When orthorhombic ordered In0.5Al0.5N (Pna2_1) is calculated with derived from HSE06 and from an estimate of the branch point (r²SCAN), the shifted charge neutrality level (CNL) relative to the CBM is -0.315 eV.
When Fm-3m LaSe(100) on P-4m2 InGaAs2(100) [zincblende (110)] is calculated with r²SCAN+rVV10, the d_min (film–substrate) is 2.98 angstrom and the interface dipole potential is -2.21 eV.
When LiBr(110) on CuInS2(110) is calculated with r²SCAN+rVV10, the work of separation is 0.692 J/m^2, the d_min (film–substrate) is 2.49 angstrom and the interface dipole potential is -0.681 eV.
We ran r²SCAN+rVV10 with HSE06 band edges on cubic C(110) contacted by YGa2(11-20) (remark: this method failed a lab check: a barrier's change between two metals on one substrate) and found that its φBn is 4.32 eV and its φBp is 0.983 eV.
We ran r²SCAN+rVV10 with HSE06 band edges on CuInO2(11-20) contacted by LaMg(110) (remark: this method failed a lab check: a barrier's change between two metals on one substrate) and found that its φBn is -0.0452 eV and its φBp is 1.73 eV.
We ran r²SCAN+rVV10 with HSE06 band edges on Pm-3m SrTiO3(100) on Fm-3m LaN(100) and found that its valence band lineup (SrTiO3 measured from LaN) is -1.35 eV and its conduction band lineup (SrTiO3 measured from LaN) is 1.35 eV.
We ran r²SCAN+rVV10 on I4/mmm In(110) on P-31m CdAs2O6(10-12) and found that its d_min (film–substrate) is 2.18 angstrom and its interface dipole potential is -1.29 eV.
We ran r²SCAN+rVV10 with HSE06 band edges on a PtS2(0001)/ZnGa2O4(111) junction and found that its valence band lineup (PtS2 measured from ZnGa2O4) is 0.321 eV and its conduction band lineup (PtS2 measured from ZnGa2O4) is -2.90 eV.
When Sb2Te(0001) on Au(111) is calculated with r²SCAN+rVV10, the work of separation is 1.08 J/m^2, the d_min (film–substrate) is 2.67 angstrom and the ΔΦ (Sb2Te relative to Au) is -0.756 eV.
When MnSb(10-10) on NaN3(11-20) is calculated with r²SCAN+rVV10 (remark: this method failed a lab check: work of separation), the work of separation is 0.302 J/m^2.
We ran r²SCAN+rVV10 on TaB2(0001) on VRh3(111) and found that its work of separation is 5.86 J/m^2, its d_min (film–substrate) is 2.48 angstrom and its ΔΦ (TaB2 relative to VRh3) is -0.251 eV.
When orthorhombic AlOF (Pnma) is calculated with G0W0 from r²SCAN, the calculated minimum direct band gap (G0W0+SOC) is 9.88 eV and the calculated ΔEg (direct minus fundamental, SOC-corrected G0W0) is 0.32 eV.